DFT results

[rev-vdW-DF2] reaction Mo(CH2CHCH2)Cp(CO)2* → Mo(CH2CHCH2)Cp(CO)* + CO* on Mo(321) precovered with 6.6 CO per nm², surface cell area 1.67 nm² (remark: the saddle has no imaginary mode on a rigid slab; the saddle is mainly another motion than the bond's breaking): Mo-C bond length in the transition state (breaking bond) = 3.20 Å, q_Bader(ads) at the TS = -2.81 e, ΔZPE‡ (forward) = 0.01 eV